PBEsol predicts that TaTi2Si6 (C222, no. 21) has a Debye temperature from elastic constants of 666.4 K.

PBEsol gives Zn2AgCuRb2Se4 (C2/m, no. 12) a Debye temperature from elastic constants of 142.8 K.

PBEsol gives Nb6Cr (C2/m) a Debye temperature from elastic constants of 221.6 K.

PBEsol gives Hg2BeMgTe4 (I-42m, no. 121) a Debye temperature from elastic constants of 174.1 K.

PBEsol gives Co2CuAl5 (Pm) a Debye temperature from elastic constants of 521.4 K.

HISS gives PdMoNb2 (P4/mmm, no. 123) a Debye temperature from elastic constants of 335.5 K.

PBEsol predicts that AlMnCr (I4mm, no. 107) has a Debye temperature from elastic constants of 683.7 K.

PBEsol gives ordered LaGe0.5Si0.5 (Pmc2_1, no. 26) a Debye temperature from elastic constants of 291.1 K.